First-principles data

revPBE run on cadmium cobalt oxide CdCo3O4 [Pm-3m] (remark: not the ground state) finished: volume = 11.0 Å³/atom
PBE run on TaSbO5 [P2/m], +1.6% biaxial strain in the (001) plane finished: energy relative to the unstrained cell = 7.953 meV/atom, mean in-plane stress, positive in tension = 5.770 GPa
EAM (force field) run on ZrCuPb2 [P4/nmm] (remark: doubtful: it relaxed to a cell whose proportions differ from the given one's by over 8%) finished: volume = 24.8 Å³/atom
PBEsol run on Pt2CoIrSi8 [R3m] finished: formation energy = -0.55 eV/atom
PBE run on Ga5As3Sb2 [R3m], -1% biaxial strain in the (0001) plane finished: lattice constant a = 4.162 Å, lattice constant c = 51.70 Å, density = 5.248 g/cm³, mean distance to the nearest neighbour = 2.520 Å, shortest distance from As to its first shell of neighbours = 2.482 Å, longest distance from As to its first shell of neighbours = 2.531 Å
MS2 run on vanadium titanium carbide VTiC2 [P-6m2] finished: volume = 9.5 Å³/atom
HSE06 run on CdHgS2 [Pmn21] finished: theoretical band gap = 1.18 eV
PBE run on Zr-Ni-Ag-Ga compound Zr2Ni8AgGa [R3m] finished: theoretical band gap = 0.00 eV
LDA (VWN) run on Fe-Co-Pd compound FeCoPd [Imm2] finished: density of states within about 0.2 eV of the Fermi level = 1.146 states/eV per atom, mean Fermi velocity = 2.428 10⁵ m/s, spin polarisation near the Fermi level = -70.53 %, largest spin moment on one atom = 2.704 μB
revPBE+D3(BJ) run on Ge1 N4 Si2 [P2_1/m] finished: electron effective mass = 0.44 m_e
PBEsol run on β-Y2Si2O7 [C2/m], (100) in-plane biaxial strain of -1% finished: theoretical smallest direct gap = 4.838 eV
PBEsol run on cesium potassium zinc selenide CsKZnSe2 [P-4m2] finished: formation energy = -0.55 eV/atom
PBEsol run on Br3 Cs2 I3 Sn1 [R3m], (11-20) in-plane biaxial strain of +2% finished: energy relative to the unstrained cell = 1.827 meV/atom, mean in-plane stress, positive in tension = 0.374 GPa
MACE-MPA-0 (machine-learned potential) run on strontium tin zirconium oxide Sr2SnZrO6 [Pmm2], at 8 GPa (remark: doubtful) finished: volume = 13.6 Å³/atom
GFN1-xTB (tight binding) run on Ge1 Si2 [P3m1], uniaxial strain ∥ [0001]: -2% finished: lowest optical phonon at the zone centre (negative if imaginary) = 60.80 cm⁻¹
PBEsol+D3(BJ) run on tin zinc oxide SnZnO2 [P2_1/m] finished: lowest optical phonon at the zone centre (negative if imaginary) = 64.29 cm⁻¹
revPBE run on vanadium sulfide VS2, 2D sheet, uniaxially strained in-plane by +1.5%, normal to a shortest lattice vector finished: lowest optical phonon at the zone centre (negative if imaginary) = 183.3 cm⁻¹
PET-OMat-S (machine-learned potential) run on hafnium zirconium carbide HfZrC2 [R-3m] finished: formation energy = -0.96 eV/atom
LDA run on rutile VO2 [P42/mnm] finished: density of states within about 0.2 eV of the Fermi level = 0.587 states/eV per atom, spin polarisation near the Fermi level = 70.81 %, largest spin moment on one atom = 0.922 μB
LDA run on GeSe, sheet, +1% biaxial strain in its plane finished: energy relative to the unstrained cell = 1.826 meV/atom, mean in-plane stress, positive in tension = 0.714 N/m
PBE0@PBE run on indium gallium aluminum nitride InGaAl2N4 [I-4], uniaxial ε_[100] = +2.4%, ε_⊥ = 0 finished: theoretical band gap = 3.91 eV
PBEsol run on Cd3Se2Te [Cmc21], +1% biaxial strain in the (010) plane finished: theoretical band gap = 0.22 eV
BLYP+D3 run on sodium magnesium lanthanum phosphide NaMg4LaP4 [P2/m] finished: volume = 22.1 Å³/atom
PBE run on potassium tantalum vanadium oxide K2TaVO6 [Fm-3m], keeping the K2TaNbO6 lattice finished: theoretical band gap = 0.55 eV
PBEsol run on S1 Se3 Ta2, 2D sheet (remark: doubtful) finished: density of states within about 0.2 eV of the Fermi level = 0.444 states/eV per atom
PBEsol run on cesium platinum bromide Cs2PtBr6 [Fm-3m], keeping the Cs2PtCl6 lattice (remark: doubtful) finished: static dielectric constant = 6.8
vdW-DF-C09 run on copper cobalt oxide CuCo5O6 [P3m1], at 8 GPa finished: density of states within about 0.4 eV of the Fermi level = 1.121 states/eV per atom, spin polarisation near the Fermi level = -32.16 %, largest spin moment on one atom = 2.320 μB
PBE+D3 run on Ag1 Br1 Cl1 Na1 [R3m] finished: hole mass (harmonic mean over directions) = 1.141 m_e
PBEsol run on SbRuO3 [P4mm] finished: volume = 12.4 Å³/atom
PBEsol run on Ba-Mn-Au compound BaMnAu2 [P4/mmm], (110) in-plane biaxial strain of +1% finished: lattice constant a = 3.434 Å, lattice constant c = 7.562 Å, density = 10.92 g/cm³, mean distance to the nearest neighbour = 2.935 Å, shortest distance from Au to its first shell of neighbours = 2.786 Å, longest distance from Au to its first shell of neighbours = 2.824 Å
PBE+U run on barium zirconium titanium oxide Ba2ZrTiO6 [P4/mmm], at 8 GPa finished: volume = 13.5 Å³/atom
r2SCAN+rVV10 run on Re1 S3 Te1 W1 [P2_1/m] finished: density = 8.235 g/cm³, mean distance to the nearest neighbour = 2.435 Å, lattice constant a = 5.678 Å, lattice constant b = 3.200 Å, lattice constant c = 13.18 Å, β of the conventional cell = 91.33 °